Calculated properties

[transition-state theory on rev-vdW-DF2//r2SCAN+rVV10] amorphous HfO2 with 6.7 OH per nm², reaction O-H* + HfCpCl3 → O-HfCl3* + CpH (HfCpCl3 = trichloro(cyclopentadienyl)hafnium) at a full inhibitor layer of (dimethylamino)trimethylsilane (bound by SiMe3(NMe2) + H* → SiC3H9* + C2H7N; 2.5 per nm²), 1.19 nm² cell, gas at 10 Pa (remark: not checked against measurements; one patch of a glass that a learned potential made; with estimated vibrations): log k (base 10, k in s⁻¹) for the surface reaction from the adsorbed state at 250 °C = -5.3
[transition-state theory on rev-vdW-DF2//r2SCAN+rVV10] bare W(110) surface, reaction MoO2(acac)2 → C10H13MoO6* + H* (by C-H scission; MoO2(acac)2 = bis(acetylacetonato)dioxomolybdenum) at a full inhibitor layer of aniline (bound by aniline → C6H6N* + ½ H2; 2.7 per nm²), 1.48 nm² cell, gas at 10 Pa (remark: not checked against measurements; with estimated vibrations): log k (base 10, k in s⁻¹) for the surface reaction from the adsorbed state at 250 °C = -6.0
[transition-state theory on rev-vdW-DF2//r2SCAN+rVV10] bare TiN(100) slab, reaction [C6H6N]* + Cu(dmap)2 → dmap* + [C6H6N]Cu(dmap) (Cu(dmap)2 = bis(1-dimethylamino-2-propoxo)copper) at a full inhibitor layer of aniline (bound by aniline → C6H6N* + ½ H2; 4.5 per nm²), 1.78 nm² cell, gas at 10 Pa (remark: not checked against measurements; from a constrained structure, not a true saddle; its electronic state is in doubt; with estimated vibrations): log k (base 10, k in s⁻¹) for the surface reaction from the adsorbed state at 250 °C = -41.2
[transition-state theory on ωB97M-V//r2SCAN+rVV10] amorphous SiO2 surface with an OH density of 4.1 nm⁻², reaction O-[C10H23Si]* + MoO2Cl2 → O-MoOCl2(O[C10H23Si])* at a full inhibitor layer of (dimethylamino)dimethyl(octyl)silane (bound by SiMe2(nOct)(NMe2) + H* → SiC10H23* + C2H7N; 2.8 per nm²), less one molecule per cell,, 1.45 nm² cell, gas at 10 Pa (remark: not checked against measurements; one patch of a glass that a learned potential made; the reference layer relaxed to a lower form; the slab has a lower form; with estimated vibrations): log k (base 10, k in s⁻¹) for the surface reaction from the adsorbed state at 400 °C = -0.4